Simulation summary

PBEsol gives F on O's site next to a vacancy of O in β-Ga2O3 (C2/m) (in the lowest form on its migration path) (remark: the pair may not be bound; a rival form or path lies close; not checked against measurements) an Ω_rel for q = +3 with EF at the valence-band maximum of 6.8 Å³ and a defect relaxation volume in charge state +3 at EF = E_CBM of 28.8 Å³.
CCSD(T)//ωB97X-D3(BJ) gives the gas-phase ion-pair formation e⁻ + CrOCl2 → CrOCl⁺ + Cl⁻ + e⁻ (remark: not checked against measurements; some of this molecule's thresholds have a large triples correction; a ground state's spin is unsure; spin-contaminated) a 0 K thermochemical threshold energy of 9.37 eV.
transition-state theory on rev-vdW-DF2//r2SCAN+rVV10 gives the reaction OH* + tBuCOOH → O2CtBu* + H2O (tBuCOOH = pivalic acid) on amorphous HfO2 with 6.7 OH per nm² (1.19 nm² cell, gas at 10 Pa) (remark: this method missed its lab check on sticking probabilities; an upper limit; no saddle was found; one patch of a glass that a learned potential made; with estimated vibrations) a decadic logarithm of the reaction probability per incident molecule at 250 °C of 0.0.
r2SCAN gives a H–N defect pair (H_i–N_i) in 4H-silicon carbide (4H polytype, charge +1, Cs symmetry, local vibrational mode: the 5th highest of 5, in a phonon gap) (remark: its lab check passed, but had no case like this) a harmonic ¹⁴N → ¹⁵N isotope shift for the defect N atom of -1.9 cm-1 and a change in harmonic vibrational frequency when carbon-13 replaces one carbon-12 atom 1.09 Å from the defect's hydrogen of -8.0 cm-1.
r2SCAN on r2SCAN+rVV10 geometries gives a C atom (bonded to 3 H and C) of intact adsorbed butanal on bare TiN(100) (coverage 0.86 per nm²) (remark: the hole is probably overscreened in this small cell; a charge-transfer final state, so the main line may lie higher) a Bader charge of C with the core hole (hole charge included) of -1.15 e and a screening electrons gained by the adsorbate with the core hole (Bader count, which overstates charge transfer) of 0.57.
HSE06 gives Ti on Si's site in β-Si3N4 (P63/m) (in its lowest form at each charge) (remark: the supercell may bias an open shell's anisotropy; not checked against measurements) a slope of defect formation energy vs. (001) biaxial tensile strain, charge state -2, Fermi level at VBM of -221 meV/%, a strain sensitivity of the defect formation energy under [100] uniaxial tensile stress, signed minimum over orientations (q = -2, Fermi level at VBM) of -162 meV/% and a max ∂E_form/∂ε for [100] uniaxial stress, tension positive, maximum taken over orientations, charge state q = -2, εF = VBM of -1 meV/%.
HSE06-D3(BJ)//r2SCAN+rVV10 predicts that the reaction SiH3Cl(g) → SiH2Cl* + H* (dissociative adsorption) at the two atoms of one dimer (bare Ge and bare Ge) on H-terminated Si(001)-(2×1) except at the reaction site (cell cross-section 2.36 nm² parallel to the surface) (remark: not checked against measurements) has an adsorption energy of the reactant before it reacts (negative values mean binding) of -0.48 eV and a product energy referenced to the separated reactants of -2.00 eV.
r2SCAN predicts that an In atom (neighbours O at 2.10, 2.10, 2.11, 2.18 and 2.19 Å; nearest metal Zn at 2.96 Å) in reduced-density amorphous InGaZnO4 (ρ = 5.24 g cm⁻³) (defect-free quenched configuration #8) (remark: not checked against measurements; a learned potential made the glass) has an In 1s BE shift (initial state only) vs. mean In BE of the defect-free film of -0.35 eV.
a collision-limit estimate on ωB97M-V//PBE0-D3(BJ) gives the gas-phase reaction SnCl(NMe2)3 → SnCl(NMe2)2 + NMe2 (remark: not checked against measurements; unsure, as CCSD(T) disagrees) a maximum possible log10 k∞ at 200 °C, k∞ in s⁻¹ of -5.1, a maximum possible log10 k∞ at 300 °C, k∞ in s⁻¹ of -0.6 and a maximum possible log10 k∞ at 400 °C, k∞ in s⁻¹ of 2.6.
RPBE//rev-vdW-DF2 predicts that the step in which adsorbed CH2C(O)CHO and adsorbed O react to give adsorbed CH2C(O)CO and adsorbed OH on Cu(111) has a reaction barrier referenced to the separately adsorbed reactants of 1.28 eV.
HSE06 on r2SCAN geometries predicts that an O atom (bonded to 3 In and 1 Ga; 3.17 Å from the defect) at interstitial H (charge +1; as a hydroxyl; nearest metals Ga at 2.4 Å, Zn at 2.8 Å, In at 2.8 Å, In at 3.4 Å and In at 3.5 Å) in amorphous multicomponent oxide with In, Ga and Zn cations in a mole ratio of 2:3:1 (remark: such values missed their lab check; a learned potential made the glass) has a NQCC C_Q for ¹⁷O of -2.75 MHz.
PBEsol on r2SCAN+rVV10 geometries gives a t-Hf0.5Zr0.5O2 (101) slab in vacuum (P42/nmc, 2 cation layers) (orientation given in the axes of a 3.6 × 3.6 × 5.2 Å cell, Hf planes alternating with Zr planes, both faces clean) (remark: not checked against measurements) a surface formation energy (mean of both faces) of 1.16 J m-2, an E − E(bulk monoclinic P21/c) of 921.8 meV per cation, an energy of the uncleaved crystal above the bulk monoclinic phase (space group P21/c) of 106.6 meV per cation and a vacuum-level difference ΔE_vac between the two sides (absolute value) of 0.04 eV.